CsGeI3(11-20)/CdSnAs2(110) heterostructure / r²SCAN+rVV10 with HSE06 band edges / valence band offset of CsGeI3 with respect to CdSnAs2: -0.53 eV / conduction band offset of CsGeI3 with respect to CdSnAs2: 0.35 eV
KLaS2(10-14)/AlAs(110) heterostructure / r²SCAN+rVV10 with HSE06 band edges / valence band offset of KLaS2 with respect to AlAs: -1.20 eV / conduction band offset of KLaS2 with respect to AlAs: 0.26 eV
SiGe(110)/Ba4Ta2O9(0001) heterostructure / r²SCAN+rVV10 with HSE06 band edges / valence band offset of SiGe with respect to Ba4Ta2O9: 3.16 eV / conduction band offset of SiGe with respect to Ba4Ta2O9: -1.43 eV
PbTe(111)/hexagonal ZnS(0001)A [4H polytype] heterostructure / r²SCAN+rVV10 with HSE06 band edges / valence band offset of PbTe with respect to ZnS: 2.02 eV